Calculated properties

Q: What does r²SCAN give for Si<sub>0.9</sub>Ta<sub>0.1</sub>O<sub>1.49</sub>N<sub>0.37</sub> deposited on GaN (remark: a learned potential made the glass)?
A: The dielectric layer mass density is 2.939 g/cm³ and the optical dielectric constant of the insulator is 2.572.

Task: estimate the r²SCAN result for Si<sub>0.7</sub>Hf<sub>0.3</sub>O<sub>1.22</sub>N<sub>0.52</sub> deposited on Si (remark: a learned potential made the glass; this method failed its lab check).
Answer: dielectric layer mass density 4.451 g/cm³ and optical dielectric constant of the insulator 3.171

Task: estimate the r²SCAN result for Ti<sub>0.6</sub>Al<sub>0.4</sub>O<sub>1.8</sub> deposited on Si (remark: a learned potential made the glass; this method failed its lab check).
Answer: dielectric layer mass density 3.137 g/cm³ and optical dielectric constant of the insulator 3.793

Q: What does r²SCAN give for Er<sub>0.9</sub>Si<sub>0.1</sub>O<sub>1.13</sub>N<sub>0.28</sub> deposited on GaN (remark: a learned potential made the glass)?
A: The dielectric layer mass density is 8.412 g/cm³ and the optical dielectric constant of the insulator is 4.172.

Q: What does r²SCAN give for Si<sub>0.8</sub>Ga<sub>0.2</sub>O<sub>1.9</sub> deposited on GaN (remark: a learned potential made the glass)?
A: The dielectric layer mass density is 2.540 g/cm³ and the optical dielectric constant of the insulator is 2.227.

Q: What does r²SCAN give for Si<sub>0.6</sub>Sr<sub>0.4</sub>O<sub>0.97</sub>N<sub>0.42</sub> deposited on InGaSb<sub>2</sub> (remark: a learned potential made the glass; this method failed its lab check)?
A: The dielectric layer mass density is 3.364 g/cm³ and the optical dielectric constant of the insulator is 2.892.

Task: estimate the r²SCAN result for amorphous GeMgO3 on 4H-SiC (remark: a learned potential made the glass).
Answer: dielectric layer mass density 3.752 g/cm³ and optical dielectric constant of the insulator 2.856

Task: estimate the r²SCAN result for InLaO<sub>3</sub> deposited on 4H-SiC (remark: a learned potential made the glass).
Answer: dielectric layer mass density 6.370 g/cm³ and optical dielectric constant of the insulator 4.202

Q: What does r²SCAN give for amorphous Sn0.6Zr0.4O2 on 4H-SiC (remark: a learned potential made the glass)?
A: The dielectric layer mass density is 5.544 g/cm³ and the optical dielectric constant of the insulator is 3.980.

Q: What does r²SCAN give for Al<sub>0.7</sub>Zr<sub>0.3</sub>O<sub>1.41</sub>N<sub>0.16</sub> deposited on GaN (remark: a learned potential made the glass)?
A: The dielectric layer mass density is 3.727 g/cm³ and the optical dielectric constant of the insulator is 3.406.

Q: What does r²SCAN give for Zn<sub>0.8</sub>Ta<sub>0.2</sub>O<sub>1.3</sub> deposited on Si (remark: a learned potential made the glass; this method failed its lab check)?
A: The dielectric layer mass density is 6.205 g/cm³ and the optical dielectric constant of the insulator is 3.961.

Q: What does r²SCAN give for amorphous Al2Mg2O5 on monolayer MoTe2 (remark: a learned potential made the glass; this method failed its lab check)?
A: The dielectric layer mass density is 2.834 g/cm³ and the optical dielectric constant of the insulator is 2.681.

Q: What does r²SCAN give for Al<sub>0.5</sub>Si<sub>0.5</sub>O<sub>0.7</sub>N<sub>0.7</sub> deposited on Si (remark: a learned potential made the glass; this method failed its lab check)?
A: The dielectric layer mass density is 2.599 g/cm³ and the optical dielectric constant of the insulator is 3.024.

Task: estimate the r²SCAN result for amorphous Mg1O0.86N0.1 on SiGe (remark: a learned potential made the glass; this method failed its lab check).
Answer: dielectric layer mass density 2.930 g/cm³ and optical dielectric constant of the insulator 3.139

Q: What does r²SCAN give for Hf<sub>0.7</sub>Al<sub>0.3</sub>O<sub>1.85</sub> deposited on single-layer MoS<sub>2</sub> (remark: a learned potential made the glass; this method failed its lab check)?
A: The dielectric layer mass density is 7.587 g/cm³ and the optical dielectric constant of the insulator is 3.760.

Q: What does r²SCAN give for Hf<sub>0.7</sub>Ti<sub>0.3</sub>O<sub>1.45</sub>N<sub>0.36</sub> deposited on single-layer WSe<sub>2</sub> (remark: a learned potential made the glass; this method failed its lab check)?
A: The dielectric layer mass density is 7.694 g/cm³ and the optical dielectric constant of the insulator is 5.007.

Task: estimate the r²SCAN result for amorphous Dy2Si2O7 on GaN (remark: a learned potential made the glass).
Answer: dielectric layer mass density 5.435 g/cm³ and optical dielectric constant of the insulator 2.987

Task: estimate the r²SCAN result for Ta<sub>0.8</sub>Mg<sub>0.2</sub>O<sub>2.2</sub> deposited on SiGe<sub>3</sub> (remark: a learned potential made the glass; this method failed its lab check).
Answer: dielectric layer mass density 6.544 g/cm³ and optical dielectric constant of the insulator 3.766

Task: estimate the r²SCAN result for B<sub>2</sub>O<sub>3</sub> deposited on single-layer MoSe<sub>2</sub> (remark: a learned potential made the glass; this method failed its lab check).
Answer: dielectric layer mass density 1.553 g/cm³ and optical dielectric constant of the insulator 1.930

Q: What does r²SCAN give for MgSnO<sub>3</sub> deposited on Ge (remark: a learned potential made the glass; this method failed its lab check)?
A: The dielectric layer mass density is 5.040 g/cm³ and the optical dielectric constant of the insulator is 3.548.

Task: estimate the r²SCAN result for Ga<sub>0.7</sub>Al<sub>0.3</sub>O<sub>0.91</sub>N<sub>0.39</sub> deposited on GaN (remark: a learned potential made the glass).
Answer: dielectric layer mass density 4.354 g/cm³ and optical dielectric constant of the insulator 3.666

Q: What does r²SCAN give for amorphous Si0.9Tm0.1O1.95 on 4H-SiC (remark: a learned potential made the glass)?
A: The dielectric layer mass density is 2.776 g/cm³ and the optical dielectric constant of the insulator is 2.235.

Task: estimate the r²SCAN result for Al<sub>0.5</sub>Sm<sub>0.5</sub>O<sub>1.09</sub>N<sub>0.27</sub> deposited on Si (remark: a learned potential made the glass; this method failed its lab check).
Answer: dielectric layer mass density 5.461 g/cm³ and optical dielectric constant of the insulator 3.770

Task: estimate the r²SCAN result for amorphous In0.6Sc0.4O1.5 on GaN (remark: a learned potential made the glass).
Answer: dielectric layer mass density 5.444 g/cm³ and optical dielectric constant of the insulator 4.160